DFT results

## VMnP(112) surface (space group Pnma, #62)
r2SCAN meta-GGA results
surface energy: 1.75 J/m2